Calculated properties

1. ordered MoSe0.5Te1.5 [P2/m]: TPSSh theoretical largest spacing between adjacent energy levels near the Fermi level 1.073 eV, theoretical energy of the lowest unoccupied state relative to the highest occupied state 1.073 eV
2. Ba2LaTaO6 [R-3], K substituting for La, 1 in 4: PBEsol theoretical largest spacing between adjacent energy levels near the Fermi level 3.711 eV, theoretical energy of the lowest unoccupied state relative to the highest occupied state 0.000 eV
3. Hg4Mg2Se3Te3 [P1], cadmium-on-mercury substitution (site 3 of 4), 1 in 12: HSE06 theoretical largest spacing between adjacent energy levels near the Fermi level 0.584 eV, theoretical energy of the lowest unoccupied state relative to the highest occupied state 0.584 eV
4. La2SiBr2 [P-3m1]: HSE06+D3(BJ) theoretical largest spacing between adjacent energy levels near the Fermi level 0.692 eV, theoretical energy of the lowest unoccupied state relative to the highest occupied state 0.692 eV